According to rev-vdW-DF2, the reaction CCH<sub>2</sub>OH* + O* → CCHOH* + OH* on the Ru(0001) surface (remark: not checked against measurements) has a reaction energy for separately adsorbed reactants and products of 0.28 eV.